First-principles data

[PBEsol] Σ3 [1-10] (11 11 -4)/(1 1 16) asymmetrical tilt grain boundary in bcc molybdenum (remark: the same calculation in r2SCAN missed its lab check): excess energy of the grain boundary per unit area = 1.451 J/m^2